Q: What does DFT-PBEsol give for a (100)-oriented surface of Ru2ZrSi2 (I4/mmm) (4.1 Å film)?
A: The mean density of states in a window of roughly ±0.2 eV centred on EF is 1.081 states/eV per atom.

Task: estimate the DFT-PBEsol result for the (11-20) surface of KTiS2 (R3m) (7.1 Å film).
Answer: mean density of states in a window of roughly ±0.2 eV centred on EF 0.635 states/eV per atom

Task: estimate the DFT-r2SCAN result for a (10-10)-oriented surface of Cu2RhMg3 (P-3m1) (15.2 Å film).
Answer: mean density of states in a window of roughly ±0.2 eV centred on EF 0.381 states/eV per atom

Q: What does DFT-r2SCAN give for a (110)-oriented surface of Mo6WNb2 (C2/m) (8.4 Å film)?
A: The mean density of states in a window of roughly ±0.2 eV centred on EF is 0.835 states/eV per atom.

Task: estimate the DFT-PBEsol result for a (001)-oriented surface of PtRuTa2 (C2/m) (14.5 Å film).
Answer: mean density of states in a window of roughly ±0.2 eV centred on EF 0.855 states/eV per atom

Task: estimate the DFT-PBEsol result for Ni2LaMgSi2 (P-3m1).
Answer: mean density of states in a window of roughly ±0.2 eV centred on EF 0.637 states/eV per atom, Voigt–Reuss–Hill shear modulus 62.38 GPa, VRH-averaged elastic modulus E 157.4 GPa, C11 214.1 GPa, C12 68.30 GPa and C13 62.42 GPa

Q: What does DFT-HSE06 give for a (11-20)-oriented surface of ZnMn2C (R-3m) (4.2 Å film)?
A: The mean density of states in a window of roughly ±0.2 eV centred on EF is 0.327 states/eV per atom, the spin polarization around the Fermi energy is -24.85 % and the highest spin magnetic moment among all atomic sites is 3.225 Bohr magnetons.

Task: estimate the DFT-PBEsol result for a (10-10)-oriented surface of Co3RuNb2 (P63/mmc) (8.2 Å film).
Answer: mean density of states in a window of roughly ±0.2 eV centred on EF 1.328 states/eV per atom and highest spin magnetic moment among all atomic sites 0.316 Bohr magnetons

Task: estimate the DFT-HSE06 result for a (100)-oriented surface of Al2Hf3 (P42/mnm) (15.0 Å film).
Answer: mean density of states in a window of roughly ±0.2 eV centred on EF 0.739 states/eV per atom

Task: estimate the DFT-PBEsol result for a (10-10)-oriented surface of Rh3Y2Mg (P-3m1) (12.1 Å film) (remark: doubtful).
Answer: mean density of states in a window of roughly ±0.2 eV centred on EF 0.392 states/eV per atom

Task: estimate the DFT-HSE06 result for a (110)-oriented surface of CuHf3 (P4/mmm) (8.8 Å film) (remark: doubtful).
Answer: mean density of states in a window of roughly ±0.2 eV centred on EF 0.891 states/eV per atom

Task: estimate the EV93 result for the (11-20) surface of HfZr2TiN4 (P-6m2) (7.7 Å film).
Answer: mean density of states in a window of roughly ±0.2 eV centred on EF 0.492 states/eV per atom

Task: estimate the DFT (LDA) result for a (001)-oriented surface of Pt5B2 (C2/c) (11.4 Å film).
Answer: mean density of states in a window of roughly ±0.2 eV centred on EF 0.478 states/eV per atom

Q: What does DFT-PBEsol give for a (100)-oriented film of In2Pd4Ca (about 12 Å thick (on the ordered crystal's own axes))?
A: The mean density of states in a window of roughly ±0.2 eV centred on EF is 0.424 states/eV per atom.

Task: estimate the BEEF-vdW result for a (11-20)-oriented surface of Pt3Rh (R-3m) (12.4 Å film).
Answer: mean density of states in a window of roughly ±0.2 eV centred on EF 1.866 states/eV per atom

Q: What does DFT-r2SCAN give for Cu2NiMn (I4/mmm)?
A: The mean density of states in a window of roughly ±0.2 eV centred on EF is 0.370 states/eV per atom, the average Fermi velocity is 6.049 10⁵ m/s, the spin polarization around the Fermi energy is -18.80 % and the highest spin magnetic moment among all atomic sites is 3.764 Bohr magnetons.

Task: estimate the DFT-r2SCAN result for the (11-20) surface of ZrFeSb (P63mc) (6.5 Å film).
Answer: mean density of states in a window of roughly ±0.2 eV centred on EF 0.490 states/eV per atom, spin polarization around the Fermi energy 5.93 % and highest spin magnetic moment among all atomic sites 2.891 Bohr magnetons

Q: What does DFT-HSE06 give for a (11-20)-oriented surface of InTi4SiC2 (P-6m2) (7.7 Å film)?
A: The mean density of states in a window of roughly ±0.2 eV centred on EF is 0.308 states/eV per atom.

Task: estimate the DFT-HSE06 result for the (001) surface of CaInF6 (Fm-3m) (4.3 Å film).
Answer: mean density of states in a window of roughly ±0.2 eV centred on EF 0.678 states/eV per atom

Q: What does GAM give for a (10-10)-oriented surface of Pt2RuSc3 (P-3m1) (11.8 Å film) (remark: doubtful)?
A: The mean density of states in a window of roughly ±0.2 eV centred on EF is 0.567 states/eV per atom.

Task: estimate the r2SCAN+D3(BJ)-ATM result for the (11-20) surface of LaYCu2Si2 (P-3m1) (8.3 Å film) (remark: doubtful: the cells may differ in a second way, such as a distortion that only some of them made, so their differences needn't come from the stated change).
Answer: mean density of states in a window of roughly ±0.2 eV centred on EF 0.335 states/eV per atom

Q: What does r2SCAN+SOC give for bct Sn (I4/mmm)?
A: The mean density of states in a window of roughly ±0.2 eV centred on EF is 0.508 states/eV per atom and the average Fermi velocity is 15.74 10⁵ m/s.

Q: What does WC give for a (100) film of Hf2Si (about 10 Å thick, with Nb for the outermost Hf)?
A: The mean density of states in a window of roughly ±0.2 eV centred on EF is 0.956 states/eV per atom.

Task: estimate the DFT-PBEsol result for a (101)-oriented surface of W2B (I4/mcm) (3.6 Å film).
Answer: mean density of states in a window of roughly ±0.2 eV centred on EF 0.728 states/eV per atom